With RPBE, we obtain for diffusion of the pair of substitutional Ta and a vacancy on Si sites along the (114)[1-10] symmetric tilt grain boundary in C11b MoSi2 (remark: not checked against measurements; may depend on the cell's width; may be too low, as the bulk's cell is small) a migration barrier in the easiest direction minus the bulk's, plus the segregation energy of -2.14 eV.